DFT results

LAK predicts that monoclinic HfGeSi4N8 [Pm] (remark: doubtful) has an electron effective mass of 1.67 m_e.